{"formula": "monoclinic hafnium oxide", "sg": "P21/c", "case": "Tc replacing Hf, M_tot = 1 μ_B at q = -4, M_tot = 0 μ_B at q = -5", "xc": "r2SCAN", "remark": "one charge is never the lowest (negative U); an unsure charge correction; the host also self-traps holes; such energies were too low in their lab check", "vertical emission energy for radiative hole capture at charge state -5 [eV]": 3.39}
{"formula": "diamond cubic Si", "sg": "Fd-3m", "case": "Pd on Si's site, net spin 1 μB at charge +1 and 0 μB at charge 0", "xc": "HISS", "remark": "the spin is unsure; a lower electronic state was found; such values missed their lab check", "vertical optical emission energy, conduction band to defect, charge +1 before capture [eV]": 0.73, "vertical electron photoionization energy of the defect in charge state 0 [eV]": 1.15, "vertical emission energy for radiative hole capture at charge state 0 [eV]": 0.27, "vertical photoionisation energy for hole release from charge state +1 [eV]": 0.69}